First-principles data

Within DD-PBE0 on HSE06 geometries, S on O's site next to interstitial Cu in alpha-quartz SiO2 in P3221 (charge 0, spin 1/2, about C1 symmetry, nucleus: S with 2 Si at 2.04 to 2.42 Å and 1 Cu at 2.22 Å, part of the defect, 2.22 Å from the atom with the most spin) (remark: this charge is never the stable one) is found to have a ³³S NQCC of 15.5 MHz and an atomic spin population (Voronoi partitioning) of 0.232 electrons.

Within DFT-HSE06, the (La<sub>Zr</sub>–H<sub>i</sub>) defect complex in ZrSiO<sub>4</sub> in I4<sub>1</sub>/amd, No. 141 (charge +1, spin 1/2, about C1 symmetry, nucleus: O with 1 Si at 1.68 Å, 1 Zr at 2.22 Å and 1 La at 2.58 Å, with the most spin) (remark: this charge is never the stable one) is found to have a ¹⁷O HFC principal value A<sub>ii</sub> (lowest in magnitude) of 20.0 MHz, a ¹⁷O principal hyperfine coupling constant (middle by magnitude) of 21.1 MHz, a principal component of A(¹⁷O) with the largest absolute value of -221 MHz and a core spin-polarisation contribution to A<sub>iso</sub>(¹⁷O) of 67.9 MHz.